| Crystal | Case | Method | Time of the highest potential energy [fs] | Distance of the struck atom from its site (at the highest potential energy) [Å] | Closest N-N approach in the cell [Å] | Closest N-O approach in the cell [Å] | Closest N-Si approach in the cell [Å] | Closest O-O approach in the cell [Å] |
|---|---|---|---|---|---|---|---|---|
| Si2N2O | struck O lattice atom, sinoite structure, c < b < a, PKA bonded to 2 Si, 200-atom supercell, 0 K, recoil along [-0.15 1 0.99], 64° from the direction to a bonded neighbor, impact parameter 0.7 Å with the O atom 3.3 Å ahead, single trajectory, PKA energy 15.7 eV | r2SCAN molecular dynamics | 66.4 | 3.41 | 2.59 | 2.21 | 1.61 | 1.29 |